Calculated properties

CCl2⁺ + CCl2 + 2e⁻ channel in electron ionization of gaseous C2Cl4, parent molecule: tetrachloroethylene by r2SCAN-D4//ωB97X-D3(BJ) → thermodynamic threshold (T = 0 K) 13.79 eV
gas-phase dissociative electron attachment e⁻ + Zr(vinyl)(OMe)3 → Zr(vinyl)(OMe)2 + OCH3⁻ by PBE0-D3(BJ)//ωB97X-D3(BJ) (remark: not checked against measurements) → thermodynamic threshold (T = 0 K) 3.35 eV